First-principles data

Q: What does r²SCAN give for CaIn3Pd4 [Im-3m, #229] (remark: doubtful)?
A: The energy relative to the composition-weighted average of CaPd and InPd in their Pm-3m forms is -35.37 meV per atom.